Simulation summary

| compound | symmetry | system | theory | remark | result |
|---|---|---|---|---|---|
| AlBSb2 | R3m | mercury dopant on an aluminum site (Hg_{Al}), substitution level 1/7 | DFT (PBEsol) | - | DOS within ~0.4 eV of EF 0.162 states/eV per atom |
| ScNi2 | Fd-3m | - | DFT (PBE) | - | DOS within ~0.4 eV of EF 0.830 states/eV per atom |
| La2CuO4 | Cmce | Ag substituting for Cu, 1 in 4 | r²SCAN+SOC | - | DOS within ~0.4 eV of EF 0.128 states/eV per atom |
| Ga4N3As | P3m1 | germanium dopant on an arsenic site (Ge_{As}), substitution level 1/4 | LAK | - | DOS within ~0.4 eV of EF 0.070 states/eV per atom |
| Zr6MnTe2 | P-62m | - | DFT (PBE) | - | DOS within ~0.4 eV of EF 0.850 states/eV per atom; degree of spin polarisation around EF -8.37 %; largest atomic spin magnetic moment 1.417 Bohr magnetons |
| WMoAl10 | P312 | neutral vacancy on the aluminum sublattice (V_{Al}) (site 2 of 5), simulation box of 36 atoms | DFT (PBE) | - | DOS within ~0.4 eV of EF 0.288 states/eV per atom |
| hexagonal NbB2 | - | zirconium dopant on a niobium site (Zr_{Nb}), substitution level 1/8 | DFT-LDA | - | DOS within ~0.4 eV of EF 0.326 states/eV per atom |
| Cr3CuC | Pm-3m | - | r2SCAN meta-GGA | doubtful: the average over energy may be far from the value at the Fermi level itself, and can even change the other way | DOS within ~0.4 eV of EF 1.158 states/eV per atom |
| SnSi5 | P-3m1 | neutral vacancy on the silicon sublattice (V_{Si}) (site 1 of 5), simulation box of 36 atoms | DFT (PBEsol) | - | DOS within ~0.4 eV of EF 0.160 states/eV per atom |
| Ba2Fe4P3Br3 | Amm2 | - | DFT (PBEsol) | - | DOS within ~0.4 eV of EF 0.654 states/eV per atom; degree of spin polarisation around EF -28.71 %; largest atomic spin magnetic moment 2.414 Bohr magnetons |
| YBa2Cu3O7 | Pmmm | - | DFT (PBEsol) | doubtful | DOS within ~0.4 eV of EF 0.384 states/eV per atom |
| Nb2S3Te | P3m1 | neutral vacancy on the tellurium sublattice (V_{Te}), simulation box of 24 atoms | optB88-vdW | doubtful | DOS within ~0.4 eV of EF 0.574 states/eV per atom |
| Ba2TiNbO6 | Fm-3m | - | DFT (PBE) | - | DOS within ~0.4 eV of EF 0.227 states/eV per atom |
| L12 Pt3Ga | - | - | vdW-DF-C09 | - | DOS within ~0.4 eV of EF 0.612 states/eV per atom |
| LaPt2Zn | P6_3/mmc | indium dopant on a zinc site (In_{Zn}) (site 1 of 3), substitution level 1/6 | DFT (PBE) | - | DOS within ~0.4 eV of EF 0.469 states/eV per atom |
| TaNbN2 | Pmma | - | LAK | - | DOS within ~0.4 eV of EF 0.143 states/eV per atom |
| FePtNi6 | Fm-3m | silver dopant on a platinum site (Ag_{Pt}), substitution level 1/4 | DFT (PBEsol) | - | DOS within ~0.4 eV of EF 1.172 states/eV per atom; degree of spin polarisation around EF -54.93 %; net μ_spin per cell 26.35 Bohr magnetons; largest atomic spin magnetic moment 2.943 Bohr magnetons |
| TaWAs4 | Cm | neutral As-on-W antisite, 36-atom cell | r2SCAN meta-GGA | - | DOS within ~0.4 eV of EF 0.295 states/eV per atom |
| Hf3NbO8 | I-42m | neutral O vacancy (10-fold site), 24-atom cell | DFT (PBE) | doubtful | DOS within ~0.4 eV of EF 0.302 states/eV per atom |
| AuBe5-type ZrCu5 | - | neutral vacancy on the copper sublattice (V_{Cu}) (16-fold site), simulation box of 24 atoms | DFT (PBEsol) | - | DOS within ~0.4 eV of EF 0.493 states/eV per atom |
| Al4NAs2Sb | Pmm2 | - | TPSS | - | DOS within ~0.4 eV of EF 0.074 states/eV per atom |
| TaMoS4 | Pm | - | PBE+D3(BJ) | doubtful | DOS within ~0.4 eV of EF 0.418 states/eV per atom |
| Sn2S3Te | P3m1 | - | optB88-vdW | - | DOS within ~0.4 eV of EF 0.263 states/eV per atom |
| WN | P3m1 | with +1% equibiaxial strain applied parallel to (0001) | DFT (PBEsol) | - | DOS within ~0.4 eV of EF 0.505 states/eV per atom |
| RuPd2NiGe2 | P-4m2 | gold dopant on a palladium site (Au_{Pd}), substitution level 1/8 | DFT (PBEsol) | doubtful | DOS within ~0.4 eV of EF 0.668 states/eV per atom |
| TiSSe | P3m1 | - | DFT-LDA | - | DOS within ~0.4 eV of EF 0.288 states/eV per atom |
| MnSb4 | P-1 | - | RPBE | - | DOS within ~0.4 eV of EF 0.509 states/eV per atom; degree of spin polarisation around EF -19.77 %; largest atomic spin magnetic moment 3.311 Bohr magnetons |
| C15 Laves phase TaV2 | - | - | r2SCAN meta-GGA | - | DOS within ~0.4 eV of EF 1.384 states/eV per atom |
| MgPt2In3 | R3m | neutral vacancy on the magnesium sublattice (V_{Mg}), simulation box of 24 atoms | r2SCAN meta-GGA | - | DOS within ~0.4 eV of EF 0.396 states/eV per atom |
| TiMoAl6 | C2/m | lead dopant on a molybdenum site (Pb_{Mo}), substitution level 1/6 | r²SCAN+rVV10 | - | DOS within ~0.4 eV of EF 0.328 states/eV per atom |
| W2Si3Ge | Amm2 | neutral silicon-on-tungsten antisite defect (Si_{W}) (next to 2 Ge and 8 Si), simulation box of 36 atoms | DFT (PBEsol) | - | DOS within ~0.4 eV of EF 0.243 states/eV per atom |
| Ti3CN2 | P-3m1 | Hf substituting for Ti (next to 3 C and 3 N), 16.7% Hf | revTPSS | - | DOS within ~0.4 eV of EF 0.356 states/eV per atom |